Simulation summary

Task: estimate the RPBE//r2SCAN+rVV10 result for the reaction N(surface) + 3/2 F2(g) → 3 F(surface) + 1/2 N2(g) on F-substituted β-Si3N4(10-10) (2.3 N nm⁻² removed from the bare surface, 3 F added per N removed) (1.32 nm² supercell) (remark: not checked against measurements; a rebuilt layer, which a real surface needn't reach).
Answer: average reaction energy from zero to this coverage -13.89 eV

Q: What does scalar-relativistic r2SCAN give for an isolated pair of neutral H and Sc atoms (lowest electronic state found, spin-unrestricted)?
A: The ⟨S^2⟩ at 0.05 Å separation is 6.00, the ⟨S^2⟩ at 0.07 Å separation is 6.00, the ⟨S^2⟩ at 0.1 Å separation is 6.00, the ⟨S^2⟩ at 0.125 Å separation is 6.00, the ⟨S^2⟩ at 0.15 Å separation is 6.00 and the ⟨S^2⟩ at 0.2 Å separation is 2.19.